A substitutional Sn impurity at the Y site (SnY) in C-type Y2O3 (charge 0, spin 1/2, on the Y site with 6 O at a mean 2.28 Å, about S6 symmetry, nucleus: Y with 6 O at 2.25 to 2.33 Å, 3.51 Å from the atom with the most spin, mean of 6 alike) was studied in PBEsol on HSE06 geometries (remark: this charge is never the stable one; the isotropic part lacks core polarization), where its ⁸⁹Y isotropic hyperfine coupling constant equals -3.53 MHz and its ⁸⁹Y uniaxial hyperfine constant (A∥ − a_iso)/2 equals -0.10 MHz.